formula  symmetry  case  theory  remark  result
alpha-quartz silicon dioxide  P3_221, No. 154  Sb dopant on a Si site, charge +1, atom: Si with 4 O at 1.60 to 1.67 Å, 3.2 Å from the defect  r2SCAN ΔSCF  such values missed their lab check; the frozen core may make Si's shifts 10 to 20% too large  Si 2p core-electron binding energy shift (ΔCEBE) relative to the pristine lattice 1.01 eV; initial-state contribution to the Si 2p core-level shift relative to the perfect crystal 1.11 eV; final-state contribution to the Si 2p core-level shift relative to the perfect crystal -0.10 eV
Σ43 (335)[1-10] symmetric tilt grain boundary in fcc Ir  -  -  r2SCAN  may depend on the cell's size  distance from the center of the largest interstitial hole to the nearest nucleus 2.12 Å
gas-phase dissociative electron attachment e⁻ + InHMe2 → InMe2⁻ + H  -  -  PBE0-D3(BJ)//ωB97X-D3(BJ)  not checked against measurements  thermodynamic threshold (T = 0 K) 1.73 eV
gas-phase dissociative ionization e⁻ + GaMe(OMe) → GaMe⁺ + OCH3 + 2 e⁻  -  -  r2SCAN-D4//ωB97X-D3(BJ)  not checked against measurements  thermodynamic threshold (T = 0 K) 10.08 eV
zinc(II) oxide (ZnO)  P6_3mc, No. 186  1/3[1-100](0001) slip, glide set, 3% compressive strain normal to the slip plane, including the work done against the constant normal stress  r2SCAN  -  Burgers vector magnitude of the slip 1.868 Å
α-Al2O3  R-3c  interstitial O next to interstitial O, charge 0, C2 symmetry, local vibrational mode: the 2nd highest of 4 found about its light atoms, shared by the defect's O and O  r2SCAN  its lab check passed, but had no case like this; the structure may be metastable in r2SCAN  harmonic wavenumber ν̃ 1267 cm⁻¹; harmonic mode frequency ω (¹⁸O/¹⁸O defect instead of ¹⁶O/¹⁶O) 1232 cm⁻¹
bare Mo(110) surface  -  Mo(CO)6 adsorbed on a full inhibitor layer of hexafluoroacetylacetone (enol) (bound by Hhfac → C5HO2F6* + ½ H2; 2.6 per nm²), less one molecule per cell,, slab cell with a surface area of 1.54 nm²  rev-vdW-DF2//r2SCAN+rVV10  not checked against measurements  E_ads of the molecule (negative = bound) -0.75 eV
gas-phase dissociation GaH(NMe3) → GaH + NMe3  -  -  PBE0-D3(BJ)//ωB97X-D3(BJ)  not checked against measurements  BDE(0 K) 0.61 eV
Al–O bond cleavage in AlF2(H2O)-OAl(OH)2(H2O) (a cluster model of Al2O3) by OH⁻ in aqueous solution  -  extra explicit H2O: 3, etchant: 1 mol/L, reaction type: hydrolysis  PBE0-D3(BJ)/SMD//B3LYP-D4  this method missed its lab check; the metal has fewer neighbors than in many solids, so may react far more easily than its film; the metal may hold too few waters; ωB97M-V's barriers on metals are below measured ones; forms with a further bridge, which can be much lower, were left out  activation free energy at 25 °C (largest rise from the reactants or any earlier minimum) 20.7 kJ/mol; log10 of the reaction rate per bond in 1/s from the Eyring equation at 25 °C with 1 M etchant 9.2
Al2O3/Ge(001) stack  -  model's 27 Al atoms bonded to five O in the amorphous Al2O3 in a stack  PBEsol on HSE06 geometries  atoms' shifts narrowly missed their lab check; one small model of the interface; the frozen core made Al's shifts 12% off in test molecules  mean initial-state Al 2p core-level shift (CLS), referenced to the average BE inside the a-Al2O3 0.06 eV; minimum Al 2p binding-energy shift in the initial-state approximation, referenced to the mean line inside the amorphous Al2O3 layer -1.05 eV; Al 2p ΔBE_max (initial state, vs. a-Al2O3 interior mean) 1.04 eV
gas-phase reaction Sc(Me-amd)Cp2 → Sc(CH3NC(CH3)NCH2)Cp2 + H  -  Me-amd: N,N'-dimethylacetamidinate  optB88-vdW//PBE0-D3(BJ)  not checked against measurements  ΔH_298K of reaction 340.4 kJ/mol
homogeneous gas-phase protolytic reaction between SiHCl3 and (CH3)3CNH2 producing SiCl3NHC(CH3)3 and H2  -  -  transition-state theory with Eckart tunneling on ωB97M-V//ωB97X-D3(BJ)  this method missed its lab check on rates  high-pressure-limit log₁₀(reaction efficiency per collision) at 100 °C -25.0; high-pressure-limit log₁₀(reaction efficiency per collision) at 200 °C -21.2; high-pressure-limit log₁₀(reaction efficiency per collision) at 300 °C -18.6; high-pressure-limit log₁₀(reaction efficiency per collision) at 400 °C -16.8
the reaction BOH* → OH* + B* on Ru(0001)  -  -  r2SCAN+rVV10//rev-vdW-DF2  not checked against measurements  reaction energy E_rxn, non-interacting separate adsorbates 0.88 eV
gaseous AsH2I  -  name: iodoarsine  ωB97M-V//ωB97X-D3(BJ)  -  weight of As-centered 4p orbitals in the relaxed anion's excess-electron orbital 62 %; weight of I-centered 5p orbitals in the relaxed anion's excess-electron orbital 34 %; RMS radius of the excess-electron orbital in the relaxed anion 2.4 Å
zirconium mononitride (ZrN)  Fm-3m, No. 225  Na interstitial defect  r2SCAN  not checked against measurements  Na defect formation energy (reference: elemental bulk Na) 8.60 eV
H/Si(001)-(2×1)  -  band of the Ge-B stretch of BH2 bonded to two Ge (mixed with the skeletal bend at Ge bonded to B, Ge and two Si; the lower in wavenumber of 2 such; one mode per cell) at the reacting site after the step BH3(g) + H* → BH2* + H2(g) (at a surface Ge atom next to Ge), A_cell = 2.4 nm²  r2SCAN+rVV10  not checked against measurements; this method's intensities are noisy on Si and Ge, and weak ones by twofold or more; the product may have lower forms  infrared intensity per cell for polarization perpendicular to the surface 0.0 km/mol